Ni₂GeSi in Pmc2₁, orthorhombic; PBEsol; longest distance from Ni to its first shell of neighbours: 2.720 Å
MnFe2NiB2 in Fmm2; PBEsol; longest distance from Ni to its first shell of neighbours: 2.665 Å
Ni₃Co₃Fe₂ in Pmmm, orthorhombic, +4.5% biaxial strain in the (001) plane; PBE; longest distance from Ni to its first shell of neighbours: 2.609 Å; strain normal to the (001) plane: -5.201 %
NiCo₂Fe₂ in C2/m, monoclinic, at 10 GPa; PBE; longest distance from Ni to its first shell of neighbours: 2.474 Å; change in volume: -4.636 %
Co2NiSi6 in Immm, +0.5% uniaxial strain along [001]; PBEsol; longest distance from Ni to its first shell of neighbours: 2.334 Å; mean transverse strain: -0.146 %
Ni₆CoMn in Pmm2, orthorhombic; PBEsol; longest distance from Ni to its first shell of neighbours: 2.525 Å
Ni₂FeMn in Pmmm, orthorhombic, -2.4% uniaxial strain along [001]; PBE; longest distance from Ni to its first shell of neighbours: 2.616 Å; mean transverse strain: 0.683 %
NiPdGeSi in Pm, monoclinic, +1.5% biaxial strain in the (001) plane; PBEsol; longest distance from Ni to its first shell of neighbours: 2.919 Å; strain normal to the (001) plane: -1.585 %
MnP-type nickel monosilicide in Pnma, orthorhombic, -1% biaxial strain in the (001) plane; PBE; longest distance from Ni to its first shell of neighbours: 2.724 Å; strain normal to the (001) plane: 1.105 %
Ni₃PdSiGe₃ in Pm, monoclinic, +3.6% uniaxial strain along [100]; LDA; longest distance from Ni to its first shell of neighbours: 2.915 Å; mean transverse strain: -1.437 %
Ti2CoNi3Si6 in Amm2, +3% uniaxial strain along [001]; PBEsol; longest distance from Ni to its first shell of neighbours: 2.471 Å; mean transverse strain: -1.020 %
Ni₂PdIrSi₄ in Pm, monoclinic, -1% biaxial strain in the (010) plane; PBEsol; longest distance from Ni to its first shell of neighbours: 2.830 Å; strain normal to the (010) plane: 1.374 %
NiSbTe₄ in P2/m, monoclinic, +0.8% uniaxial strain along [100]; PBE+D3(BJ); longest distance from Ni to its first shell of neighbours: 2.648 Å
Ni₃Pd₃FeMn in Amm2, orthorhombic; PBEsol; longest distance from Ni to its first shell of neighbours: 2.663 Å
Sn₈AuNi in C222, orthorhombic, -2.4% biaxial strain in the (100) plane; PBEsol; longest distance from Ni to its first shell of neighbours: 2.707 Å; strain normal to the (100) plane: 1.853 %
CoNiGeSi in Pmc21; PBEsol; longest distance from Ni to its first shell of neighbours: 2.752 Å
RuCo5Ni in Cm, -1.2% uniaxial strain along [010]; PBE; longest distance from Ni to its first shell of neighbours: 2.541 Å; mean transverse strain: 0.386 %
NiCo₃Fe₂ in Cm, monoclinic, +2.25% biaxial strain in the (100) plane; PBE; longest distance from Ni to its first shell of neighbours: 2.891 Å; strain normal to the (100) plane: -1.914 %
Ni₂Pt₃Fe in Pmmm, orthorhombic, +0.5% biaxial strain in the (001) plane; PBE; longest distance from Ni to its first shell of neighbours: 2.731 Å; strain normal to the (001) plane: -0.378 %
orthorhombic nickel germanide in Pnma, orthorhombic, +0.75% biaxial strain in the (001) plane; PBE; longest distance from Ni to its first shell of neighbours: 2.817 Å; strain normal to the (001) plane: -0.832 %
Ni₃Mg₄ in C2/m, monoclinic, -3% biaxial strain in the (001) plane; PBEsol; longest distance from Ni to its first shell of neighbours: 2.723 Å; strain normal to the (001) plane: 4.089 %
TiCoNi2Al2 in Amm2, at 12 GPa; r2SCAN; longest distance from Ni to its first shell of neighbours: 2.985 Å; change in volume: -5.985 %
Al₄Ni₃ in C2/m, monoclinic, -1.6% uniaxial strain along [100]; PBEsol; longest distance from Ni to its first shell of neighbours: 2.493 Å; mean transverse strain: 0.591 %
Al₈Ni₇Co in Pmmm, orthorhombic, -1% biaxial strain in the (001) plane; PBE; longest distance from Ni to its first shell of neighbours: 2.505 Å; strain normal to the (001) plane: 1.439 %
Ni₃Co₂Fe in C2/m, monoclinic, at 10 GPa; PBEsol; longest distance from Ni to its first shell of neighbours: 2.455 Å; change in volume: -3.903 %
PdNi3Si4 in Pm, +1.5% biaxial strain in the (001) plane; PBEsol; longest distance from Ni to its first shell of neighbours: 2.781 Å; strain normal to the (001) plane: -1.441 %
NiCo₃Si₈ in Pmmm, orthorhombic, +3% biaxial strain in the (001) plane; PBEsol; longest distance from Ni to its first shell of neighbours: 2.359 Å; strain normal to the (001) plane: -2.583 %
NiPdCoSi₆ in Imm2, orthorhombic; r2SCAN; longest distance from Ni to its first shell of neighbours: 2.349 Å
Ni₄CoSi₁₀ in Immm, orthorhombic, +2% uniaxial strain along [001]; PBE; longest distance from Ni to its first shell of neighbours: 2.384 Å; mean transverse strain: -0.627 %
NiPt₃Ge₂Si₂ in Pm, monoclinic, +2.4% biaxial strain in the (001) plane; PBE; longest distance from Ni to its first shell of neighbours: 3.161 Å; strain normal to the (001) plane: -2.405 %
Ni₃PtGe₄ in Pm, monoclinic, +0.75% biaxial strain in the (100) plane; PBEsol; longest distance from Ni to its first shell of neighbours: 2.876 Å; strain normal to the (100) plane: -0.749 %
NiPtZr₂Si₄ in Pm, monoclinic, -1% biaxial strain in the (001) plane; PBE; longest distance from Ni to its first shell of neighbours: 2.663 Å; strain normal to the (001) plane: 1.135 %